Task: estimate the HSE06 on r²SCAN+rVV10 geometries result for α-PbO2-type TiO2 with 2 Y for Ti and 1 O vacancy in 16 formula units (lowest arrangement found, stress-free, space group P1) (remark: not checked against measurements; the α-PbO2-type cell is partly reconstructed; the α-PbO2-type cell's phonons weren't tested).
Answer: computed band gap 4.21 eV

Q: What does PBEsol ΔSCF on r²SCAN+rVV10 geometries give for a C atom (bonded to 2 H, O and C) of intact adsorbed EtOH on amorphous InGaZnO4 with a surface OH density of 6.9 nm⁻² (coverage 0.86 per nm²) (remark: not checked against measurements; one small patch, and a learned potential made the glass; the surface is metastable, as it has a lower form)?
A: The core-level C 1s binding-energy shift (relative to C bonded to 2 H, O and C in gaseous EtOH) is -1.35 eV.

Q: What does r²SCAN+rVV10 give for the etch step (*O)2SiF2 + HF(g) → (*O)SiF3 + *OH (HF breaking the Si-O back bond) on α-quartz SiO2(0001) slab terminated with 9.7 fluorine atoms per nm² (1.44 nm² cell) (remark: charges from the smooth valence density)?
A: The Bader charge of the reacting O atom at the transition state is -1.56 e, the Bader charge of the reacting Si atom at the transition state is 3.29 e, the Bader charge of the reacting F atom at the transition state is -0.78 e and the Bader charge of the reacting H atom at the transition state is 0.70 e.

Q: What does DFT-r2SCAN give for [1-210]-tilt (10-11) symmetric grain boundary in hexagonal close-packed osmium (remark: not checked against measurements)?
A: The work of separation to the crystal's plain, relaxed faces is 6.69 J/m² and the work of cleaving the perfect crystal on the boundary's planes is 7.46 J/m².

Task: estimate the r²SCAN on r²SCAN+rVV10 geometries result for wurtzite GaN with Nb replacing Ga at the 180° domain wall on (21-30) (an IDB* with a kink every 2½ cells, whose step moves those kinks, charge +2, one defect per 87 Å² of wall) (remark: not checked against measurements; uncorrected for its images' field, which can attract the wall).
Answer: barrier for the wall to step through the defect (easier direction) 0.704 eV, barrier for the wall to step through the defect (harder direction) 0.708 eV, highest overall climb for the wall to pass the defect (easier direction) 1.333 eV and highest overall climb for the wall to pass the defect (harder direction) 1.333 eV

Task: estimate the DFT-r2SCAN result for a Ga atom (bonded to 4 O at 1.83 to 1.89 Å) in amorphous 4:2:3 indium-gallium-zinc oxide (defect-free, quenched sample 5) (remark: such values missed their lab check; a learned potential made the glass).
Answer: quadrupole coupling C_Q of ⁷¹Ga -13.5 MHz and field-gradient asymmetry η 0.79

Q: What does r²SCAN on HSE06 geometries give for the complex formed by a substitutional N impurity at the O site and a substitutional N impurity at the O site in baddeleyite-type hafnia (charge +2, spin 1, on the O site with 3 Hf at a mean 2.08 Å and the O site with 3 Hf at a mean 2.08 Å, about C1 symmetry, nucleus: Hf with 5 O at 2.01 to 2.16 Å and 2 N at 2.22 to 2.35 Å, 2.22 Å from the atom with the most spin) (remark: the isotropic part lacks core polarization)?
A: The isotropic ¹⁷⁷Hf hyperfine coupling a is -15.1 MHz and the axial ¹⁷⁷Hf hyperfine coupling b (A∥ = a + 2b) is 4.54 MHz.

Task: estimate the HSE06 on r²SCAN+rVV10 geometries result for wurtzite AlN with Ge on 12.5% of the cation sites and compensating vacancies on 4.17% of the cation sites (stress-free, one quasi-random Al40Ge6N48 cell, lowest unconstrained path found for polarization reversal in 48 formula units).
Answer: computed band gap (at the transition state) 3.61 eV

Q: What does DFT (LDA) give for AlN (wurtzite), Zn content 16.7% and Si content 16.7% of cation sites ((0001) film at -3% biaxial strain, one quasi-random Al32Zn8Si8N48 cell) (remark: not checked against measurements)?
A: The static permittivity perpendicular to c (at fixed strain) is 8.38 and the static permittivity along c (at fixed strain) is 9.60.

Task: estimate the optB88-vdW//rev-vdW-DF2 result for atomic B adsorbed on Si-terminated NiSi2(111) (remark: the same calculation in rev-vdW-DF2 missed its lab check).
Answer: formation energy (against BH3(g) and H2(g)) 0.56 eV

Q: What does DFT (LDA) give for Ti-site co-substituted CaTiO3 perovskite (1 Ga + 1 Nb, 8-f.u. cell) (lowest arrangement found, stress-free, space group P1, pseudocubic axes a ≤ b ≤ c) (remark: the same calculation in PBEsol on the r2SCAN+rVV10 structure missed its lab check)?
A: The optical permittivity along a is 5.89, the optical permittivity along b is 5.93 and the optical permittivity along c is 5.89.

Q: What does harmonic transition-state theory on RPBE//rev-vdW-DF2 give for the reaction CH2OH* → CHOH* + H* on Si-terminated C54-TiSi2(111)?
A: The log10 of the forward rate constant in s⁻¹ (200 °C) is 5.2, the log10 of the forward rate constant in s⁻¹ (300 °C) is 6.5, the log10 of the forward rate constant in s⁻¹ (400 °C) is 7.5 and the log10 of the backward rate constant in s⁻¹ (300 °C, per site at unit coverages) is 11.5.

Q: What does ωB97X-D3(BJ) give for the gas-phase formation of MoO2(CH3O)F and HF from MoO2F2 and CH3OH by protonolysis?
A: The Mo-O distance (new bond in the first product) is 1.84 Å, the Mo-O Mayer bond order (new bond in the first product) is 0.93, the Hirshfeld charge on the Mo in the first product is 1.04 e, the H-F distance (new bond in the second product) is 0.93 Å and the H-F Mayer bond order (new bond in the second product) is 0.97.

Task: estimate the r²SCAN-D4//PBE0-D3(BJ) result for the gas-phase reaction Cu(hfac)(NMe3) → Cu(hfac) + NMe3 (hfac: hexafluoroacetylacetonato) (remark: this method missed its lab check).
Answer: bond dissociation enthalpy at 298 K 159.2 kJ/mol

Q: What does rev-vdW-DF2 give for CH3CCHCCH3 adsorbed on the O-precovered Al-terminated θ-CuAl2(001) surface (10.9 O atoms/nm²) (1.46 nm² cell) (remark: this method missed its lab check on clean surfaces; the surface itself rearranges; the layer has a lower arrangement that the search missed; may include a further rebuilding of the surface)?
A: The formation energy (against CH4(g) and H2(g)) is 4.97 eV and the change in adsorption energy from the clean surface (positive if weaker) is 0.72 eV.

Q: What does DFT (LDA) give for ilmenite-structured LaLuO3 (stress-free) (remark: not checked against measurements; the ilmenite-type cell's phonons weren't tested)?
A: The energy relative to the perovskite phase is 422.6 meV per formula unit.

Task: estimate the DFT-PBEsol result for Ga2O3 in C2/m (β-gallia-type structure, axes b < c < a, β = 104°, in hydrostatic tension).
Answer: hydrostatic tensile stress (at 0.8% mean linear strain) 3.82 GPa, hydrostatic tensile stress (at 2% mean linear strain) 8.90 GPa and hydrostatic tensile stress (at 3% mean linear strain) 12.4 GPa

Task: estimate the ωB97X-D3(BJ) result for the transition state of the gas-phase reaction Ru(C2H5)Cp(CO)2 + cyclo[OSiH2OSiH2OSiH2OSiH2] → Ru(OSiH2OSiH2OSiH2OSiH2CH2CH3)Cp(CO)2 (singlet path; second reactant: a molecular model of a siloxane ring of four Si; surface modeled: silica).
Answer: Ru-C distance (breaking bond) 3.07 Å, Ru-C Mayer bond order (breaking bond) 0.08, Si-O distance (breaking bond) 1.74 Å, Si-O Mayer bond order (breaking bond) 0.79, Ru-O distance (forming bond) 2.71 Å and Ru-O Mayer bond order (forming bond) 0.11

Q: What does HSE06 on r²SCAN geometries give for a Ga atom (bonded to 5 O; 3.13 Å from the defect) at interstitial H (charge +1; as a hydroxyl; nearest metals Zn at 2.5 Å, Zn at 2.5 Å, Zn at 2.5 Å, In at 2.6 Å and Zn at 3.1 Å) in amorphous In-Ga-Zn oxide (In:Ga:Zn = 1:3:6) (remark: such values missed their lab check; a learned potential made the glass)?
A: The quadrupole coupling C_Q of ⁷¹Ga is -20.7 MHz.

Q: What does DFT-r2SCAN give for the Ir/Ir via interface, fcc (111) on both sides, with 12.1 H atoms/nm² at the interface (listed from the bottom up, close-packed rows parallel, the two leads aligned) (remark: an idealized interface)?
A: The net Bader charge per area of the H is -1.2 e/nm².

Task: estimate the RPA@PBEsol//r²SCAN+rVV10 result for the reaction HCl(g) → HCl(surface, split or whole) on HCl-adsorbed AlN(10-10) (surface density 6.5 HCl nm⁻², no preadsorbed species) (0.93 nm² cell) (remark: not checked against measurements).
Answer: mean reaction energy (from zero up to this coverage) -3.07 eV

Task: estimate the rev-vdW-DF2 result for detachment of the CCHCHCHCH ring from Ni(cyclo[CCHCHCHCH])* on Ni(111), with both the ring and Ni remaining adsorbed (remark: this method puts whole depositions too far uphill).
Answer: reaction energy (each species adsorbed separately) 0.79 eV

Q: What does r²SCAN+rVV10//rev-vdW-DF2 give for RuH(PF3)* dissociation into RuH* and PF3* on Ru(0001) (remark: this method puts whole depositions too far uphill; a bond is so stretched that an adsorbate may be little more than its pieces; a ligand is bound by another atom than usual)?
A: The reaction energy (each species adsorbed separately) is 0.06 eV.

Q: What does transition-state theory on RPBE//r²SCAN+rVV10 give for the etch step (*Ge)(*Si)SiCl2 + Cl(g) → (*Si)SiCl3 + *Ge• (Cl• breaking the Si-Ge back bond, from the Si side; once the site has reacted with 1 Cl2; Ge in place of one of the site's Si neighbours) on Si(100)-(2×1) surface with every surface dimer terminated by one Cl per atom (1.18 nm² cell) (remark: r2SCAN+rVV10 missed its lab check on barriers; includes the strain of a crowded layer; semilocal DFT tends to lower or remove radicals' barriers)?
A: The log10 of the rate constant of crossing the barrier in s⁻¹ (from the adsorbed state, 25 °C) is 6.9 and the log10 of the rate constant of crossing the barrier in s⁻¹ (from the adsorbed state, 250 °C) is 9.1.

Q: What does DFT (LDA) give for RP-phase Sr3Ti2O7 co-doped with 2 La and 2 Na at the Sr site per 2 f.u. (lowest arrangement found, stress-free, space group Cc, the ideal Ruddlesden-Popper cell's axes a ≤ b, single domain at 0 K and fixed strain) (remark: the same calculation in r2SCAN+rVV10 missed its lab check; a very soft mode makes the permittivity uncertain along one axis; the cell is polar, so this may be a frozen ferroelectric's response)?
A: The lowest principal static permittivity is 17.6, the middle principal static permittivity is 68.0 and the highest principal static permittivity is 78.3.

Task: estimate the HSE06 ΔSCF on r²SCAN+rVV10 geometries result for a C atom (in C8H11O2Si; bonded to 3 H and O; one of 2 alike) of the adsorbed product of the step N-H* + SiPh(OMe)3 → N-SiPh(OMe)2* + MeOH on β-Si3N4(0001) with 6.0 NH2 and 6.0 NH per nm² (coverage 0.67 per nm²) (remark: not checked against measurements; the product may have lower forms).
Answer: core-level C 1s binding-energy shift (relative to C bonded to 3 H and O in gaseous SiPh(OMe)3) -1.49 eV

Q: What does rev-vdW-DF2//r²SCAN+rVV10 give for Si2Cl6 adsorbed on hydroxylated bixbyite Y2O3(111), with 3.1 bridging OH per nm² (coverage 0.52 per nm², intact) (remark: not checked against measurements; partly dissociated, with a bond stretched by over 18%; at best metastable, as a reacted form is lower in r2SCAN+rVV10)?
A: The adsorption energy (negative if bound) is -2.43 eV.

Q: What does LAK with a full core hole on r²SCAN geometries give for an O atom (of a hydroxyl; neighbours Ga at 1.94 Å (which has 4 O), Zn at 2.05 Å (4 O), Zn at 2.21 Å (5 O); H at 0.998 Å; 1.0 Å from the defect) at interstitial H (charge +1; as a hydroxyl; nearest metals Ga at 2.4 Å, Zn at 2.5 Å, Zn at 2.6 Å, Zn at 2.8 Å and Ga at 2.9 Å) in amorphous 1:1:2 indium-gallium-zinc oxide (1 eV broadening, energy scale calibrated to ZnO's measured peak) (remark: not checked against measurements; a learned potential made the glass)?
A: The peak cross-section of the O K-edge absorption (1st of 3 peaks) is 1.28 Mb, the peak cross-section of the O K-edge absorption (2nd of 3 peaks) is 1.48 Mb and the peak cross-section of the O K-edge absorption (3rd of 3 peaks) is 0.29 Mb.

Q: What does PBE0-D3(BJ)/SMD//B3LYP-D4 give for the Si-N cleavage reaction in silicon nitride wet etching by aqueous HF2⁻ (model cluster Si(NH2)2F-NHSiH3) (6 further explicit waters, etchant at 1 mol/L, associative path) (remark: this method missed its lab check; probably overstates the barrier, as another protonated group would leave first; ωB97M-V's Si-N barriers are far below those from measured etch rates)?
A: The Gibbs energy barrier at 25 °C (largest rise from the reactants or any minimum reached first) is 46.6 kJ/mol and the log10 of the Eyring rate per bond in s⁻¹ (25 °C, 1 mol/L of etchant) is 4.6.

Q: What does HISS give for an O vacancy near the interface of GeO2 on Ge(001) (3.5 Å into the amorphous GeO2 from interface 2, at a site bonded to 2 Ge) (remark: one site in one model; shallow levels aren't counted)?
A: The stable charge across the gap of Ge is 0.00 e.

Q: What does ωB97M-V//PBE0-D3(BJ) give for the gas-phase reaction Ta(NEt2)5 + HF → TaF(NEt2)4 + HNEt2 (remark: not checked against measurements; the barrier from the reactants' complex may be much higher)?
A: The activation enthalpy at 298 K (one step, from separated reactants) is 2.2 kJ/mol, the Gibbs energy of activation at 298 K and 1 bar (one step, from separated reactants) is 49 kJ/mol, the Gibbs energy of activation at 500 K and 1 bar (one step, from separated reactants) is 80 kJ/mol and the Gibbs energy of activation at 700 K and 1 bar (one step, from separated reactants) is 112 kJ/mol.

Q: What does PBE0-D3(BJ) give for gaseous Si(iBu)(NMe2)3?
A: The dipole moment is 0.38 D, the HOMO energy is -5.73 eV, the computed HOMO-LUMO gap is 5.47 eV, the zero-point energy is 976.2 kJ/mol, the standard entropy at 298 K is 597 J/(mol K) and the harmonic wavenumber of the strongest infrared band is 1021 cm-1.